Simulation summary

When the band of the Si-O stretch of OH bonded to Si (the higher in wavenumber of 2 such; 2 modes per cell) at the reacting site after the step O-H* + SiMe3(NMe2) → O-SiMe2(NMe2)* + CH4 on amorphous SiO2 with a surface OH density of 4.1 nm⁻² (1.5 nm² cell) is calculated with DFT (PBEsol) (remark: one small patch, and a learned potential made the glass; the product may have lower forms), the mean length of the stretching bonds is 1.611 Å.